[DFT-PBEsol] AlGeScSe (I-4m2, no. 119): volume = 19.8 Å³ per atom
[DFT-PBEsol] NaTlS2 (C2/m): volume = 21.9 Å³ per atom
[EAM (force field)] ordered Mo0.5W0.5Pt2 (Pmmn, no. 59): volume = 15.7 Å³ per atom
[DFT (r2SCAN)] Mo3Ga4 (Immm): volume = 15.0 Å³ per atom